Simulation summary

Calculations on the GaP(110)/Ni3B interface with r²SCAN with HSE06 band edges (remark: this method failed its lab check) yield an electron Schottky barrier of 1.30 eV and a hole Schottky barrier of 0.93 eV.